Computed values

When monoclinic Fr2Hg3Po2 (space group C2/m, #12) is calculated with r²SCAN+rVV10, the DOS at EF is 0.005 per eV per atom.

When monoclinic Y6AuTe3Se2 (space group C2/m, #12) is calculated with r²SCAN+rVV10, the DOS at EF is 0.30 per eV per atom.

We ran r²SCAN on orthorhombic Ca2CuP (space group Amm2, #38) and found that its DOS at EF is 0.33 per eV per atom.

When orthorhombic Ba2IrPdAl4 (space group Amm2, #38) is calculated with r²SCAN, the DOS at EF is 0.58 per eV per atom.

When Zr4ZnC2S (space group P-6m2) is calculated with r²SCAN, the DOS at EF is 0.56 per eV per atom.

We ran r²SCAN on hexagonal Y3CoAl3Ge2 (space group P-62m, #189) and found that its DOS at EF is 0.27 per eV per atom.

We ran r²SCAN on monoclinic Sr4PdIn (space group C2/c, #15) and found that its DOS at EF is 0.61 per eV per atom.

We ran r²SCAN on MgMnSn (space group Pnma) and found that its DOS at EF is 0.062 per eV per atom.

We ran r²SCAN on cubic CuAgSb (space group F-43m, #216) and found that its DOS at EF is 0.33 per eV per atom.

We ran r²SCAN on rhombohedral ZrAu4Zn3 (space group R-3m, #166) and found that its DOS at EF is 0.40 per eV per atom.

We ran r²SCAN on tetragonal Hf2CrRh (space group P4/mmm, #123) and found that its DOS at EF is 0.49 per eV per atom.

When monoclinic Rb2PuSnTe4 (space group P2/m, #10) is calculated with r²SCAN+rVV10, the DOS at EF is 0.59 per eV per atom.

When monoclinic Hf2TiNi2Pd2As4 (space group Pm, #6) is calculated with r²SCAN, the DOS at EF is 0.12 per eV per atom.

When monoclinic SbP2 (space group C2/m, #12) is calculated with r²SCAN+rVV10, the DOS at EF is 0.091 per eV per atom.

When tetragonal Hf5Te4 (space group I4/m, #87) is calculated with r²SCAN, the DOS at EF is 0.58 per eV per atom.

We ran r²SCAN+U on Ag3CuRh2O6 (space group C2/m) and found that its DOS at EF is 0.20 per eV per atom.